Formula & Space group & System & Functional & Mean distance from As to its 5 nearest neighbours [Å] \\
\hline
Mg3Sb2As2P2 & Cmm2 & 1 + 1 superlattice & DFT (r2SCAN) & 2.736 \\